We ran r²SCAN on HSE06 geometries on the (Al$_{\mathrm{Si}}$–As$_{\mathrm{Si}}$) defect complex in alpha-quartz silicon(IV) oxide (charge +1, spin 1/2, about C1 symmetry, nucleus: O with 1 Si at 1.68 Å and 1 Al at 1.81 Å, with the most spin) (remark: HSE06, which gave the structure, may spread the hole too far) and found that its quadrupole coupling eQVzz/h of ¹⁷O is -7.69 MHz and its net spin on the atom (in its Voronoi cell) is 0.529 electrons.